Compound  Case  Functional  Remark  Lower limit of log10 of the uptake rate on Co(0001) over that on SiOCH (150 °C)  Upper limit of log10 of the uptake rate on Co(0001) over that on SiOCH (150 °C)
bare Co(0001) vs. methylated a-SiO2 as a SiOCH model (2.8 nm⁻² Si-CH3, 1.4 nm⁻² OH)  initial uptake of bis(ethylcyclopentadienyl)ruthenium after the inhibitor 3-hexyne (100 Pa; a layer with a one-molecule gap in each cell wherever it stays), at 10 Pa precursor  transition-state theory on rev-vdW-DF2//r2SCAN+rVV10 (no better than guessing on published processes)  this method missed its lab check on sticking probabilities; first steps on ideal surfaces, not a film's selectivity; one patch of a glass that a learned potential made; the limits are for a further step that takes 1 s or no time; the slab may have a lower form; this approach missed its lab check on selectivity; uptake on Co(0001) is rough; uptake on SiOCH may be too high  11.2  14.1